Simulation summary

HSE06 hybrid DFT predicts that the $\mathrm{H_{i}}$-$\mathrm{F_{O}}$ complex in B1 MgO (charge +1, spin 1/2, about C3v symmetry, nucleus: Mg with 1 H at 2.00 Å and 6 O at 2.08 to 2.16 Å, 2.0 Å from the atom with the most spin) (remark: this charge is never the stable one) has a ²⁵Mg quadrupolar coupling constant C$_{Q}$ of 0.48 MHz, a Voronoi spin population of the atom of -0.006 electrons, a l = 0 projected spin population in the atom's PAW sphere of -0.001 electrons and a local p-channel spin population (PAW-sphere projection) of -0.002 electrons.